Simulation summary

Calculations on the reaction CH3C(C)C(CH2)CH2* → CH2CCH2* + CH3CC* on Al-terminated RuAl(100) with harmonic transition-state theory on rev-vdW-DF2 (remark: this method missed its lab check on barriers) yield a lg(k_fwd/s⁻¹) at 200 °C of -3.5, a lg(k_fwd/s⁻¹) at 300 °C of -0.5, a lg(k_fwd/s⁻¹) at 400 °C of 1.6 and a common logarithm of the rate constant of the back reaction in s⁻¹ per site, at 300 °C and unit coverages of 2.6. Calculations on a surface Rh atom (bonded to 9 Rh, and to S of the adsorbate; 0.1 Å above the adsorbate-free surface's top heavy atom; one of 3 alike) beside adsorbed atomic S on uncovered (111) face of rhodium (θ = 1.01 nm⁻²) with PBEsol ΔSCF on r²SCAN+rVV10 geometries yield a Rh 3d5/2 binding energy (referenced to the Fermi level, calibrated to one measured line) of 307.04 eV and a Rh 3d5/2 BE shift from the substrate signal of -0.18 eV. Calculations on the V_Ga-As_N associate in wurtzite GaN (space group P63mc) (total magnetic moment 1 μB for q = -2 and 0 μB for q = -3) with HISS (remark: such values missed their lab check) yield a luminescence band width at 0 K for capture of a hole by the defect with charge -3 of 0.37 eV. With r²SCAN-D4//ωB97X-D3(BJ), we obtain for dissociative electron attachment to gas-phase TeO2F2 yielding F⁻ and TeO2F (remark: not checked against measurements) a 0 K thermochemical threshold energy of 0.11 eV. Calculations on P21/c HfO2 with 6.25% of the cations replaced by Sc, charge-balanced by O vacancies at 1.56% site concentration (epitaxially strained to the (001) plane of the polar phase at -2% biaxial strain, in its own lowest-energy orientation, single Hf30Sc2O63 SQS) with r²SCAN+rVV10 (remark: not checked against measurements) yield a shortest edge length of the pseudo-cubic unit cell of 4.918 angstrom, an intermediate-length cell edge in the pseudocubic setting of 5.120 angstrom and a pseudocubic long-axis length of 5.334 angstrom. With r²SCAN-D4/SMD//B3LYP-D4 with no outer waters and a literature proton hydration energy, we obtain for the cathodic half-reaction converting [Ru(C2O4)(H2O)4]⁺ to neutral [Ru(C2O4)(H2O)4] in aqueous media (ligand, in any protonation state: oxalate) (remark: the same calculation in ωB97M-V/SMD missed its lab check; the method's mean absolute error on like measurements is 0.26 V) a standard-state reduction potential referenced to SHE of -0.14 V. Calculations on the gas-phase dissociative ionization e⁻ + BCl2(NHMe) → BCl(NHMe) + Cl⁺ + 2 e⁻ with PBE0-D3(BJ)//ωB97X-D3(BJ) (remark: not checked against measurements) yield a 0 K thermochemical threshold energy of 18.09 eV. With rev-vdW-DF2, we obtain for As in place of one Si atom 3.0 Å below the Co/Si-terminated CoSi(100) surface a height of the arsenic atom over the uppermost atoms of the pristine surface of -2.94 angstrom, an off-centre displacement of the arsenic atom of 0.04 angstrom, a d_min(As–Co) of 2.31 angstrom, a d_min(As–Si) of 2.76 angstrom, a Bader charge on As of -0.09 e and a maximum atomic displacement d_max in the host of 0.15 angstrom. Calculations on the V_O-Li_Zn associate in ZnGaInO4 (space group P2/m) (Ga/Zn row ordering, q = +1, O site with bond lengths Zn–O 1.98 Å (×1) and In–O 2.15–2.17 Å (×3)) with r²SCAN yield a Zn Bader charge (one atom, 3.3 Å from the defect center) of 1.33 e, a Ga Bader charge (one atom, 3.4 Å from the defect center) of 1.92 e, an O Bader charge (one atom, 3.4 Å from the defect center) of -1.25 e, an O Bader charge (one atom, 3.6 Å from the defect center) of -1.28 e, an O Bader charge (one atom, 3.7 Å from the defect center) of -1.28 e and a Ga Bader charge (one atom, 3.8 Å from the defect center) of 1.93 e. With r²SCAN+rVV10, we obtain for bis(acetylacetonato)dioxomolybdenum adsorbed on amorphous Ta2O5 surface with an OH density of 4.7 nm⁻² (A = 1.27 nm² per cell) (remark: not checked against measurements; one patch of a glass that a learned potential made; the slab has a lower form) a molecular adsorption energy, E(surface + molecule) − E(surface) − E(molecule) of -1.95 eV. With HSE06 on r²SCAN+rVV10 geometries, we obtain for SnS-structured monolayer SnTe (+1% equibiaxial strain, relaxation seeded with a polar structure) (remark: not checked against measurements) a calculated bandgap energy of 1.19 eV. With r²SCAN, we obtain for Pca2₁ ZrO2 with 6.25% Sc on cation sites, compensated by vacancies on 1.56% of O sites (Zr30Sc2O63 SQS (one configuration), (001) film strained biaxially by 0%, collective polarization reversal with role reversal of polar and spacer layers) (remark: the same calculation in r2SCAN+rVV10 missed its lab check; real films switch at far lower fields) an intrinsic Ec from the steepest slope of the path (forward) of 8.1 MV/cm and an intrinsic Ec from the steepest slope of the path (backward) of 6.5 MV/cm. With LDA, we obtain for Ce-substituted Pbca Hf0.5Zr0.5O2 (antipolar orthorhombic), Ce/(all cations) = 6.25% (epitaxially strained to the (001) plane of the polar phase at 0% biaxial strain, in its own lowest-energy orientation, single Hf15Zr15Ce2O64 SQS) (remark: not checked against measurements) a relative energy (polar Pca2_1 film = 0) of -10.8 meV per formula unit. With r²SCAN-D4//ωB97X-D3(BJ), we obtain for electron-impact ion-pair formation from gas-phase BCl2I giving BCl2⁺ and I⁻ (remark: not checked against measurements) a 0 K thermochemical threshold energy of 7.77 eV. With transition-state theory on optB88-vdW//r²SCAN+rVV10, we obtain for the reaction Hf(NMe2)4 → C8H23HfN4* + H* (by C-H scission; Hf(NMe2)4 = tetrakis(dimethylamido)hafnium) at a full inhibitor layer of trimethoxy(propyl)silane (bound by Si(nPr)(OMe)3 → SiC6H15O3* + ½ H2; 1.9 per nm²) on bare Ru(0001) (1.57 nm² cell, gas at 10 Pa) (remark: not checked against measurements; with estimated vibrations) an activation energy for reaction out of the adsorbed state from the Arrhenius equation at 250 °C of 1.30 eV, a log10 of the forward rate constant from the adsorbed state (s⁻¹) at 250 °C of -3.9, a decadic logarithm of the reverse reaction rate constant, k in s⁻¹, at 250 °C of 6.2 and a base-10 logarithm of the reactive sticking coefficient, 250 °C of -14.8. Calculations on dissociative electron attachment to gas-phase SiH(NH2) yielding H⁻ and Si(NH2) with B2GP-PLYP-D3(BJ)//ωB97X-D3(BJ) (remark: not checked against measurements) yield a 0 K thermochemical threshold energy of 2.60 eV. With LC-ωPBE + transition-state theory with a kT/h prefactor, we obtain for a two-Si-backed N dangling-bond trap near Si3N4 on polar-face Al0.25Ga0.75N (1.8 Å into the amorphous Si3N4 from interface 2, the N face, (000-1), of Al0.25Ga0.75N against Si3N4, total charge 0, reaction: among the atoms of N• + H2, a step that breaks N-H and N-H and forms N-Si, N-H and Si-H) (remark: one path at one site in one model; a more direct path may be much lower; the dangling bond's spin starts on another atom; more than one step, with one saddle converged; not checked against measurements) a lg(kf/s⁻¹), ZPE-corrected, at 125 °C of -15.5 and a lg(kf/s⁻¹), ZPE-corrected, at 400 °C of -3.7. Calculations on the initial uptake of tetrakis(dimethylamido)titanium after the inhibitor bis(dimethylamino)dimethylsilane (100 Pa; a full layer wherever it stays) on bare Ru(0001) versus amorphous Si3N4 with 4.3 NH2 and 4.3 NH per nm² (precursor supplied at 10 Pa) with transition-state theory on rev-vdW-DF2//r²SCAN+rVV10 (no better than guessing on published processes) (remark: this method missed its lab check on sticking probabilities; first steps on ideal surfaces, not a film's selectivity; one patch of a glass that a learned potential made; the slab has a lower form; this approach missed its lab check on selectivity; uptake on Ru(0001) may be too high) yield a log10 of the uptake rate ratio of Ru(0001) to Si3N4 at 150 °C of -14.9, a log10 of the uptake rate ratio of Ru(0001) to Si3N4 at 250 °C of -12.6 and a log10 of the uptake rate ratio of Ru(0001) to Si3N4 at 350 °C of -11.0. With LDA, we obtain for wurtzite AlN co-doped with Mg (16.7% of cation sites) and Ta (8.33% of cation sites) (film orientation (0001), +3% biaxial strain, Al36Mg8Ta4N48 simulation cell, one quasi-random structure) (remark: not checked against measurements) an a-axis lattice constant of 3.258 angstrom and a c lattice parameter of 4.830 angstrom. With optB88-vdW//r²SCAN+rVV10, we obtain for the reaction [C2H5O]* + Ru(dmbd)(CO)3 → [C2H5O]Ru(dmbd)(CO)2* + CO (Ru(dmbd)(CO)3 = tricarbonyl(2,3-dimethylbutadiene)ruthenium) at a full inhibitor layer of ethanol (bound by EtOH → C2H5O* + ½ H2; 6.7 per nm²) on TiN(100) (clean surface) (A = 1.78 nm² per cell) (remark: not checked against measurements; from a constrained structure, not a true saddle) a TS energy relative to separated reactants of 5.04 eV and a barrier height measured from the adsorbed state of 5.63 eV. Calculations on the CH2F2/β-Si3N4(0001) adsorption system with site densities of 6.0 per nm² for NH2 and 6.0 per nm² for NH (molecular adsorption, coverage 0.67 nm⁻²) with r²SCAN+rVV10 yield a shortest non-bonded adsorbate H to surface N distance of 2.62 angstrom, a largest change in C-F bond length on adsorption of 0.008 angstrom and a largest change in C-H bond length on adsorption of -0.005 angstrom. Calculations on the elementary step NiCl2(ads) + H(ads) → NiCl(ads) + HCl(ads) on the Si-terminated (111) surface of NiSi2 with RPBE//rev-vdW-DF2 yield an E_act vs. separately adsorbed reactants of 1.54 eV. Calculations on the gas-phase ion-pair formation e⁻ + ZnMe(SMe) → Zn(SMe)⁺ + CH3⁻ + e⁻ with CCSD(T)//ωB97X-D3(BJ) (remark: not checked against measurements) yield a 0 K thermochemical threshold energy of 10.89 eV. With HSE06+rVV10 on r²SCAN+rVV10 geometries, we obtain for one Y atom on free-standing graphene with a 21.8° tilt boundary of pentagons and heptagons (remark: the same calculation in r2SCAN+rVV10 missed its lab check) a maximum binding energy over all sites, relative to the free atom (positive = bound) of 2.97 eV, a transition-state energy for penetration relative to the free atom of 4.24 eV, an energy at the global minimum site vs. adatom on the pristine sheet of -1.28 eV and an energy of the penetration transition state referenced to the adatom on the pristine sheet of 5.94 eV.